{"compound": "bare (0001) surface of θ-TaN ending in an Ta layer", "system": "ordered monolayer of the phosphonic acid C6H7O3P (R-PO(OH)2 → RPO3H* + ½ H2, R = phenyl), 3.84 molecules/nm², 2 per cell", "method": "optB88-vdW on rev-vdW-DF2 geometries", "remark": "not checked against measurements; noisy by about 0.05 eV", "work function of the bare surface [eV]": 5.26}